Computed values

We ran rSCAN on Li2MoF6 (space group P312) (-1.5% biaxial strain in the (0001) plane) and found that its largest on-site spin moment is 1.698 Bohr magnetons. When BeZnSiGeAs₄ (space group C2, No. 5) (I-4-type ordering) is calculated with LDA, the theoretical VBM–CBM gap is 0.68 eV.